Within DFT-PBEsol, a (100) superlattice of rutile TiO2 and SiO2 (1 and 1 cation planes in turn, stress-free, space group Cmmm, the ideal rutile cell's axes) (remark: not checked against measurements) is found to have a length of lattice vector a of 4.431 Å, a b-axis length of 4.431 Å, a cell length c of 2.783 Å, a volume per formula unit of 27.32 Å3 and a maximum absolute deviation of the lattice angles α, β, γ from 90° of 0.5 deg.
Au on Al's site at the intrinsic stacking fault on (111) in Al [Fm-3m] (relative to its site in the bulk) was studied in PBEsol on rescaled r²SCAN geometries (VASP) (remark: not checked against measurements), where its site energy at 1.2 Å from the fault center (hexagonal stacking) equals 0.016 eV, its E$_{seg}$ (cubic stacking, 3.5 Å from the fault midplane) equals 0.060 eV and its E$_{seg}$ (cubic stacking, 5.8 Å from the fault midplane) equals -0.041 eV.
Within DFT-HSE06, a regular As-As bond with added F near the interface of Al2O3 on As-terminated In0.5Ga0.5As(001) (1.2 Å into the In0.5Ga0.5As from interface 1, the upper As-terminated (001) face of In0.5Ga0.5As against Al2O3) (remark: one site in one model; the passivant doesn't stay bonded at the defect) is found to have a net spin magnetic moment in charge state +1 of 0.00 μ_B, a nearest-neighbour distance of the F atom (F–Al), q = +1 of 1.882 Å and an intrinsic atomic orbital charge, F atom, q = +1 of -0.54 e.
gaseous TaF4(OH) (name: tetrafluoro(hydroxo)tantalum) was studied in r²SCAN-D4//ωB97X-D3(BJ) (remark: not checked against measurements; an electronic state is unsure), where its vertical IE equals 13.05 eV.
the gas-phase formation of SiBr$_{3}$NHNH$_{2}$ and HBr from SiBr$_{4}$ and N$_{2}$H$_{4}$ by protonolysis was studied in CCSD(T)//ωB97X-D3(BJ), where its reaction enthalpy ΔH$_{r}$ (298 K) equals 2.4 kJ/mol.
A Re atom occupying an Al lattice site in aluminum nitride (defect charge q = 0, orientation-averaged) was studied in PBEsol (partly with r²SCAN force constants) + T-matrix and Boltzmann transport (remark: the same calculation in r2SCAN missed its lab check), where its κ$_{L}$ at room temperature with 1 × 10¹⁷ defects/cm³ equals 309 W m⁻¹ K⁻¹, its lattice thermal conductivity at room temperature for a defect concentration of 1 × 10¹⁸ cm⁻³ equals 287 W m⁻¹ K⁻¹, its κ$_{lat}$(300 K) at a defect concentration of 1×10¹⁹ cm⁻³ equals 210 W m⁻¹ K⁻¹, its lattice thermal conductivity at room temperature for a defect concentration of 1 × 10²⁰ cm⁻³ equals 90.8 W m⁻¹ K⁻¹ and its lattice thermal conductivity at room temperature for a defect concentration of 1 × 10²¹ cm⁻³ equals 23.7 W m⁻¹ K⁻¹.
Cl on O's site in amorphous In-Ga-Zn oxide (In:Ga:Zn = 2:3:1) (at an O site originally bonded to Ga at 1.83 Å, In at 2.01 Å, In at 2.33 Å, Fermi level at the conduction band minimum, against ½Cl2 and ½O2) was studied in HSE06 (relaxed in HSE06) (remark: a learned potential made the glass; not checked against measurements; one site in one model), where its formation energy at charge +1 equals 2.43 eV.
the aqueous equilibrium [Ge(OH)4] + C2H5NO2 ⇌ [Ge(C2H4NO2)(OH)3(H2O)] (ligand, in any protonation state: glycinate) was studied in PBE0-D3(BJ)/SMD//B3LYP-D4 with no outer waters (remark: not checked against measurements, and ωB97M-V/SMD's mean absolute error on binding constants is 8.1 log units), where its logarithm of the equilibrium constant (log_10 K) at 25 °C equals -3.3.